DFT results

compound & symmetry & method & formation energy [eV per atom] \\
\hline
LiInTeS & No. 9 & r²SCAN+rVV10 & -0.9 \\
RhPt2Ga8 & C2/m & r²SCAN & -0.4 \\
Na2CuHgCl6 & P1 & r²SCAN+rVV10 & -1.3 \\
C$_{13}$H$_7$Cl$_3$O$_2$ & No. 2 & r²SCAN+rVV10 & -0.2 \\
MoFe$_3$Pt$_{12}$ & No. 123 & r²SCAN & -0.3 \\
CdCr$_2$SeS$_3$ & No. 44 & r²SCAN & -1.0 \\
Eu$_2$NH & No. 166 & r²SCAN & -0.9 \\
In$_2$SnTe$_4$ & No. 82 & r²SCAN+rVV10 & -0.3 \\
CsBaF3 & C2/c & r²SCAN & -3.6 \\
Mg$_5$HfPd$_4$ & No. 123 & r²SCAN & -0.5 \\
LaY2Ni2 & C2/c & r²SCAN & -0.2 \\
Zr$_8$C$_2$O & No. 12 & r²SCAN & -0.9 \\
Ca$_2$CuSn$_2$ & No. 12 & r²SCAN & -0.6 \\
Li$_8$Bi$_2$Po & No. 71 & r²SCAN & -0.7 \\
hexagonal TcOF$_4$ & - & r²SCAN+rVV10 & -2.1 \\
AgCuSO$_4$ & No. 82 & r²SCAN & -0.9 \\